Simulation summary

When LaV2O6 [C2/m] (-1.5% biaxial strain in the (010) plane) is calculated with PBEsol, the net magnetic moment is 0.11 μB per atom.
We ran LDA on NbIr2 [Fd-3m] and found that its formation energy is -0.20 eV per atom.
When MgLa2Co2 [Cmmm] (+2.4% uniaxial strain along [001]) is calculated with PBEsol, the longest distance from Mg to its first shell of neighbours is 3.011 Å and the mean transverse strain is -0.871 %.
We ran GLLB-SC on Ta2Se5 [Pmmn] ((001) plane strained biaxially by -3%) and found that its computed band gap is 1.07 eV.
When InZn2La [Pmma] is calculated with PBEsol, the computed band gap is 0.00 eV.
We ran CHGNet 0.3.0 (machine-learned potential) on Mn6CrTi5 [Immm] (at 7.5 GPa) and found that its volume is 12.4 Å³ per atom.
We ran HSE06 on W2SO5 [P4mm] ([001]–[110] shear strain: +2.4%) and found that its computed band gap is 1.65 eV.
We ran PBEsol+SOC on Pt2Co3 [P-3m1] and found that its density of states within about 0.2 eV of the Fermi level is 1.441 states/eV per atom, its largest spin moment on one atom is 1.887 μB and its largest orbital moment on one atom, in size is 0.128 μB.
We ran HSE06 on Cd3Hg2S3Te2 [I-4m2] (+1.2% uniaxial strain along [001]) and found that its lattice constant a is 4.354 Å, its lattice constant c is 31.02 Å, its density is 6.156 g/cm³, its mean distance to the nearest neighbour is 2.635 Å, its shortest distance from Te to its first shell of neighbours is 2.800 Å and its longest distance from Te to its first shell of neighbours is 2.804 Å.
When rock-salt ZnO ([111] axis strained by -1.5%, remaining dimensions unchanged) is calculated with PET-MAD-S 1.6 (machine-learned potential), the energy relative to the unstrained cell is 2.088 meV/atom and the uniaxial stress, positive in tension is -4.662 GPa.
We ran PBEsol on AlZnCo2Rh2Ti2 [P-4m2] (P-4m2 chemical order, 33% hetero-pairs) and found that its density of states within about 0.4 eV of the Fermi level is 0.543 states/eV per atom and its energy relative to the P-4m2 order with 100% unlike pairs is 51.57 meV/atom.
When TiC [P-6m2] (lattice parameters set to WC values) is calculated with WC, the density of states within about 0.2 eV of the Fermi level is 0.222 states/eV per atom and the mean Fermi velocity is 2.798 10⁵ m/s.
When ordered Mg0.25Hg0.25Zn0.5O [I-42m] is calculated with r2SCAN, the formation energy is -1.60 eV per atom.
We ran HSE06 on Cd2Pb3S5 [R-3m] and found that its lattice constant a is 4.072 Å, its lattice constant c is 49.89 Å, its density is 7.000 g/cm³ and its mean distance to the nearest neighbour is 2.844 Å.
When PbZn2STe2 [Imm2] is calculated with r2SCAN, the formation energy is -0.49 eV per atom.
When C5H8F4N2O [C2/c] (at 1 GPa) is calculated with rVV10, the lowest optical phonon at the zone centre (negative if imaginary) is 44.64 cm⁻¹.